Calculated properties

When Tc<sub>4</sub>ZrSc (F-43m, no. 216) is calculated with DFT (r2SCAN), the N(E<sub>F</sub>) is 1.099 per eV per atom.
We ran DFT (r2SCAN) on Mn<sub>2</sub>BiLaO<sub>6</sub> (R3, no. 146) and found that its N(E<sub>F</sub>) is 0.058 per eV per atom.
When AgO (P4<sub>2</sub>/mmc, no. 131) is calculated with DFT (r2SCAN), the N(E<sub>F</sub>) is 0.423 per eV per atom.
We ran DFT (r2SCAN) on BaPdO2 (P4/mmm) and found that its N(E<sub>F</sub>) is 0.38 per eV per atom.
We ran DFT (r2SCAN) on NbP<sub>3</sub> (Pnma, no. 62) and found that its N(E<sub>F</sub>) is 0.149 per eV per atom.
When BaGe<sub>4</sub> (I4/mmm, no. 139) is calculated with DFT (r2SCAN), the N(E<sub>F</sub>) is 0.371 per eV per atom.
When Cu<sub>6</sub>P<sub>2</sub>S (I4/mmm, no. 139) is calculated with DFT (r2SCAN), the N(E<sub>F</sub>) is 0.36 per eV per atom.